Simulation summary

formula  symmetry  theory  G-modulus [GPa]  E [GPa]
ErPtSn  P-62m  PBE  54.3  140
cubic Sr2OsH6  #225  r²SCAN  34.4  85
rhombohedral PbSnTe2  #166  r²SCAN  28  70
cubic Na2O  #225  r²SCAN  34.8  86
MnFeB  P4/mbm  r²SCAN  154  356
cubic TiCo2Zn  #225  PBE  92.7  238
triclinic Cd13Sb10  #1  r2SCAN+rVV10  19.7  52.1
cubic La7Sb3As6  #225  r²SCAN  38  96
cubic Cr6SiS  #200  PBE  123  316
hexagonal EuBe3O4  #190  PBE  79.6  200
trigonal HfTaMoRe3  #164  r²SCAN  69  190
hexagonal MoBe2C2  #194  PBE  233  542